First-principles data

Task: estimate the r2SCAN+rVV10 result for a free-standing (100) film of 6 cation layers cut from polar orthorhombic (Pca21) ZrO2 (polar axis c, with 4 H2O taken up on each face per 26 Å² cell) (remark: the same calculation in HSE06 missed its lab check; some molecules are loosely bound and turn easily; sensitive to the arrangement of H; the k-mesh can miss a band edge).
Answer: depth of the bulk valence band maximum below the higher of the two surface vacuum levels 7.27 eV and bulk-based ionization potential (IP) of the surface with lower E_vac 5.71 eV

Task: estimate the ωB97X-D3(BJ) result for gaseous WH⁻ (quintet, anion of: tungsten monohydride).
Answer: Hirshfeld charge of the tungsten atom -0.78 e, Hirshfeld charge of the hydrogen atom -0.22 e, Hirshfeld ρs(W) 3.98 and Hirshfeld ρs(H) 0.02

Q: What does RPBE at r2SCAN's lattice give for oxygen-site nitrogen in anatase TiO₂ (charge -1, C2v symmetry, local vibrational mode: the only one) (remark: its lab check passed, but had no case like this; may lie within the host's longitudinal optical band)?
A: The harmonic frequency is 900 1/cm.

Task: estimate the HISS result for P on O's site in α-quartz SiO2 (space group P3221) (net spin 1 μB at charge +4 and 0 μB at charge +3, in a metastable form at charge +3) (remark: it has rearranged away from the named sites; one charge is never the lowest (negative U); a lower electronic state was found; an unsure charge correction; such values missed their lab check).
Answer: PL band width W(0 K) for electron capture by the +4 state 0.62 eV and emission linewidth at 0 K for hole capture by the +3 charge state 0.62 eV

Task: estimate the ωB97X-D3(BJ) result for gaseous AgCl(NH3)⁺ (doublet, cation of: amminechlorosilver).
Answer: Hirshfeld charge of the silver atom 0.48 e, Hirshfeld charge of the chlorine atom 0.21 e, net Hirshfeld charge on coordinated NH₃ 0.31 e, Hirshfeld ρs(Ag) 0.10, Hirshfeld ρs(Cl) 0.90 and Hirshfeld spin population of the ammine ligand 0.00

Q: What does harmonic transition-state theory on rev-vdW-DF2 give for the reaction Al(CH3CH(CH2)CH3)2(CH2CHCH2)* → Al(CH3CH(CH2)CH3)(CH2CHCH2)* + CH3CH(CH2)CH3* on Al/Rh-terminated RhAl(110) (remark: this method missed its lab check on barriers; a bond is so stretched that an adsorbate may be little more than its pieces; no saddle was found on the path)?
A: The log10 of the forward rate coefficient in s⁻¹ at 200 °C is 11.1, the log10 of the forward rate coefficient in s⁻¹ at 300 °C is 11.6 and the log10 of the forward rate coefficient in s⁻¹ at 400 °C is 11.9.

Task: estimate the LDA result for scandium-doped tetragonal HfO₂ (space group P42/nmc) with Sc on 18.8% of its cation sites and compensating vacancies on 4.69% of its O sites (zero stress, one Hf₂₆Sc₆O₆₁ special quasirandom structure (SQS)) (remark: the same calculation in r2SCAN+rVV10 missed its lab check; the polar phase is strongly distorted; a more distorted form of the stress-free polar phase is lower; the tetragonal cell is distorted, and is tetragonal only on average; nearer to cubic than to tetragonal).
Answer: energy referenced to the polar Pca21 structure -44.2 meV per formula unit

Task: estimate the rev-vdW-DF2 result for MoO2Cl2 adsorbed on Mo(321) precovered with 7.2 CH3 per nm² (1.11 nm² cell) (remark: the layer rearranges into a higher form than its reference, and a lower one may exist; the search may have missed a lower arrangement of the layer).
Answer: shortest Mo-Mo bond length at the adsorbate/surface interface 2.58 Å, minimum bond length from adsorbed-species chlorine to surface molybdenum 2.55 Å, minimum bond length from adsorbed-species oxygen to surface molybdenum 1.99 Å, Mo-Cl bond length of the adsorbed species 2.42 Å and maximum Mo-O bond length within the adsorbate 2.06 Å

Task: estimate the rev-vdW-DF2 result for Mo in place of one Si atom 5.1 Å below the Si-terminated C49-TiSi2(021) surface (axes a < c < b) (remark: this method missed its lab check on pure metals; the real surface would probably be partly covered by its own adatoms).
Answer: substitution energy of Mo for Si relative to bulk Mo and bulk Si 2.17 eV

Q: What does r2SCAN with semicore states give for a Zn atom (bonded to 4 O at 1.89 to 2.06 Å) in low-density a-InGaZnO₄ model with ρ = 5.53 g·cm⁻³ (quenched, defect-free, sample ID 1) (remark: such values missed their lab check; a learned potential made the glass)?
A: The nuclear quadrupole coupling constant C_Q of ⁶⁷Zn is -23.6 MHz.

Q: What does transition-state theory with Eckart tunneling on PBE0-D3(BJ)//ωB97X-D3(BJ) give for the gas-phase protolysis Pt(CH3)3Cp + CH3OH → Pt(CH3O)(CH3)2Cp + CH4 (remark: the same calculation in ωB97M-V missed its lab check on rates)?
A: The log10 k_HPL at 100 °C (k in cm³/molecule/s) is -38.5, the log10 k_HPL at 200 °C (k in cm³/molecule/s) is -33.6, the log10 k_HPL at 300 °C (k in cm³/molecule/s) is -30.3 and the log10 k_HPL at 400 °C (k in cm³/molecule/s) is -28.0.

Task: estimate the r2SCAN ΔSCF on r2SCAN+rVV10 geometries result for a surface O atom (bonded to 3 Ru, and to Hf of the adsorbate; 0.1 Å above the adsorbate-free surface's top heavy atom) beside intact adsorbed Hf(NMe2)4 on Ru(0001)-p(2×2)-O (θ = 1/4, hcp sites) (at a coverage of 0.99/nm²) (remark: its lab check passed, but had no case like this).
Answer: binding energy Eb of the oxygen 1s level with respect to the Fermi energy after calibration to one experimental line 530.45 eV

Q: What does PBE0-D3(BJ)//ωB97X-D3(BJ) give for the Mo(CO)₄(PF₃)⁺ + CO + 2e⁻ channel in electron ionization of gas-phase Mo(CO)₅(PF₃) (remark: not checked against measurements)?
A: The thermodynamic threshold (T = 0 K) is 10.11 eV.

Q: What does rev-vdW-DF2//r2SCAN+rVV10 give for NH₂ on the 2×1 Si(100) surface, each dimer half OH- and half H-terminated, with the OH ends all on one side of the row (coverage 0.85 per nm², reacted: its N on 2 Si, inserted into a surface bond, and in the surface 1 Si-Si bond opened) (remark: not checked against measurements; electrons probably enter the slab's conduction band, so it's sensitive to the cell and method; other products may be lower)?
A: The adsorption energy of the reacted state relative to the gas-phase molecule (negative if exothermic) is -2.51 eV.

Task: estimate the r2SCAN-D4/SMD//B3LYP-D4 result for Si–O bond cleavage in Si(OH)₃-OSi(OH)₃ (a cluster model of SiO₂) by H₂F₃⁻ in aqueous solution (3 added explicit waters, c(etchant) = 1 mol/L, along the associative path) (remark: this method missed its lab check).
Answer: ΔG of the reactant complex vs. separated reactants (25 °C) -16.5 kJ/mol, activation free energy from the separated reactants to the first transition state (Si–F bond formation) at 25 °C 24.4 kJ/mol, Gibbs free energy change for forming the intermediate adduct from the separated reactants at 25 °C 6.4 kJ/mol, ΔG_TS2 (Si-O breaking + H transfer, T = 25 °C, relative to the free reactants) 17.6 kJ/mol and ΔG of the product complex vs. separated reactants (25 °C) -29.1 kJ/mol

Q: What does r2SCAN+rVV10 give for a shorted SrIrO₃(001)/PbZr₀.₅Ti₀.₅O₃(001)/SrIrO₃(001) MFM stack (tetragonal P4mm ferroelectric, SrO electrode termination) (17 cation planes thick, ending in (Zr,Ti)O2, ordered alloy, cubic perovskite SrIrO3 strained to fit the film, abrupt single-domain model) (remark: not checked against measurements; a band edge is near the Fermi level in r2SCAN+rVV10, so carriers may spill into the film)?
A: The Pz(film center)/Pz(bulk) is 79 %.